Simulation summary

Formula & Symmetry & Theory & Result \\
\hline
Sr2HfNbO6 & P4/mmm, #123 & WC & density of states N(E) averaged over approximately E$_{F}$ ± 0.2 eV 0.222 states/eV per atom \\
CsSnI$_{2}$Br perovskite & P4/mmm, #123 & DFT-r2SCAN & volume per atom 46 Å³/atom \\